Simulation summary

Cu2GaAlS4 [I-4] | HSE06 | calculated band gap: 2.63 eV
CuSnS3 [R-3, No. 148], uniaxial strain ∥ [0001]: -2.25%, transverse dimensions constant | rVV10 (remark: without LO-TO splitting) | highest Γ-point phonon frequency: 324 cm-1
PtSi2 [Fm-3m, No. 225] | optB86b-vdW (remark: doubtful) | mean Fermi speed: 6.717 10⁵ m/s
Ta2WMoC4 [Pmm2, No. 25] | MACE-MPA-0 (machine-learned potential) | atomic volume: 10.8 Å³ per atom
BaCu2S2 [I41/amd, No. 141], -3% (001) biaxial strain, out-of-plane dimension fixed | HSE06 | calculated Eg (direct): 2.618 eV [experiment: unstrained BaCu2S2 (α, Pnma): band gap 2.3 eV]
BaAgGa3 [I4mm] | PET-OMAD-S (machine-learned potential) | atomic volume: 22.2 Å³ per atom
Fr2LuAgBr6 [Fm-3m, No. 225] | r2SCAN | static εr: 8.9
Hf4PtZn [P4/mmm, No. 123] | PBEsol (remark: without LO-TO splitting) | highest Γ-point phonon frequency: 174 cm-1